| crystal | space group | case | theory | remark | result |
|---|---|---|---|---|---|
| KLaO2 | P63/mmc | - | RS-DDH | - | calculated smallest direct gap 6.320 eV |
| Al<sub>4</sub>P<sub>2</sub>AsSb | Amm2 | -0.75% biaxial strain in the (001) plane | DFT (LDA) | - | E<sub>strained</sub> − E<sub>unstrained</sub> 0.915 meV atom⁻¹; average in-plane normal stress (+ tensile, − compressive) -0.861 GPa |
| CaInAlTe4 | P4/nbm | - | DFT (LDA) | doubtful: it includes the strain energy of another functional's geometry | formation energy from the elements -0.70 eV per atom |
| zirconium sulfocarbide | R3m | - | hybrid DFT (HSE06) | doubtful: the average over energy may be far from the value at the Fermi level itself, and can even change the other way | mean density of states in a window of roughly ±0.2 eV centred on E<sub>F</sub> 0.094 states/eV per atom |
| pyrite-type zinc diselenide | - | - | PET-OMat-S (machine-learned potential) | - | cell volume per atom 21.6 Å³ per atom |
| EuLaZn<sub>3</sub>In | P3m1 | - | hybrid DFT (HSE06) | - | formation energy from the elements -0.40 eV per atom |
| Ti<sub>2</sub>CrN | P-3m1 | on the lattice of Hf2CrN | AM05 | - | calculated band gap 0.00 eV |
| Ti<sub>2</sub>PtAu | P4/mmm | - | DFT (r2SCAN) | - | formation energy from the elements -0.64 eV per atom |
| Ag2CdGeSe2S2 | C2 | - | PET-MAD-S 1.6+D3(BJ) (machine-learned potential) | - | K<sub>0</sub> 52 GPa |
| TiNiB<sub>4</sub> | Cmmm | - | DFT-PBEsol | - | volumetric mass density 5.137 g/cm3; average nearest-neighbour interatomic distance 1.861 angstrom; a-axis lattice constant 7.032 angstrom; unit-cell edge length b 8.944 angstrom; cell length c 3.080 angstrom; average of the 14 shortest interatomic distances from the Ti site 2.494 angstrom |
| Mg<sub>4</sub>VO<sub>5</sub> | I4/m | - | PET-OMat-S (machine-learned potential) | not the ground state | single-crystal elastic constant C44 112.7 GPa; ν<sub>VRH</sub> 0.194; longitudinal acoustic velocity (polycrystalline average) 8.677 km s⁻¹; polycrystalline transverse sound velocity 5.345 km s⁻¹; elastic Debye temperature θ<sub>D</sub> 818.0 K |
| Cs<sub>2</sub>SnCl<sub>4</sub>Br<sub>2</sub> | C2/m | - | vdW-DF2 | doubtful | orientationally averaged effective hole mass (harmonic average) 2.431 m_e |
| sodium metaantimonite | C2/c | - | DFT-PBEsol | doubtful: it relaxed to a cell whose proportions differ from the given one's by over 8% | K<sub>0</sub> 41 GPa |
| Al<sub>2</sub>InP<sub>3</sub> | P6<sub>3</sub>22 | -1.2% biaxial strain in the (10-10) plane | PET-OMAD-S (machine-learned potential) | without LO-TO splitting | maximum zone-center phonon frequency (no LO-TO splitting) 355 1/cm |
| Li<sub>2</sub>LuBiTe<sub>4</sub> | P2/m | - | PET-MAD-S 1.6 (machine-learned potential) | - | cell volume per atom 28.7 Å³ per atom |
| TaTiAu<sub>8</sub> | Cmmm | - | hybrid DFT (HSE06) | - | formation energy from the elements -0.10 eV per atom |